According to r2SCAN+rVV10//rev-vdW-DF2, the reaction Mo(C6H6)2* → Mo(cyclo[CCHCHCHCHCH])(C6H6)* + H* on Si-terminated tetragonal MoSi2(112) (remark: the same calculation in rev-vdW-DF2 missed its lab check; the barrier may be too low, as DFT didn't follow the whole path; the barrier may be far too high, as the top wasn't joined to the reactant; no saddle, as the path falls straight to the products) has an energy of the highest point on the proposed path relative to the adsorbed reactant of 0.47 eV and a barrier along the proposed path, relative to the gas-phase reactant of -0.64 eV. At the optB88-vdW//rev-vdW-DF2 level, the splitting of surface-bound RhF4 into surface-bound RhF3 and F on the Al/Rh-terminated (110) face of RhAl already carrying 7.9 adsorbed carbon atoms per square nanometer (1.01 nm² cell) (remark: the same calculation in rev-vdW-DF2 missed its lab check on clean surfaces' barriers; the surface itself rearranges; the layer rearranges into a lower form than its reference; the layer has a lower arrangement that the search missed; counts from the reactant's rearranged layer; may include a further rebuilding of the surface; the layer is metastable; no saddle was found on the path; further bonds break past the saddle) shows an energy of the highest point on the proposed path relative to the adsorbed reactant of 0.00 eV.